Calculated properties

formula  case  theory  ²⁷Al nuclear quadrupole coupling constant (NQCC) [MHz]  asymmetry parameter η  net unpaired spin inside the atomic Voronoi polyhedron [electrons]  l = 1 component of the spin population in the atom's PAW sphere [electrons]  Nd↑ − Nd↓ in the atom's PAW sphere [electrons]
AlN  Li_Al defect, charge -1, spin 1/2, about C3v symmetry, nucleus: Al with 4 N at 1.85 to 1.91 Å, 4.92 Å from the atom with the most spin, mean of 3 alike  DFT-HSE06  -4.14  0.27  0.002  0.001  0.001